| Crystal | System | Theory | Remark | E_seg relative to a substitutional site in bulk Ru (negative if bound) [eV] |
|---|---|---|---|---|
| Ag at the symmetric [1-100] tilt grain boundary with (11-24) boundary plane in hcp Ru | solute on the Ru site 1.2 Å away from the interface plane, boundary area of 0.65 nm² per solute atom | r2SCAN meta-GGA | this method missed its lab check | -0.21 |